Computed values

With r2SCAN meta-GGA, we obtain for In4S3 (Pnnm) a B0 of 30 GPa.
With r2SCAN meta-GGA, we obtain for CdIn2HfN4 (I-42m) a calculated band gap Eg of 1.12 eV.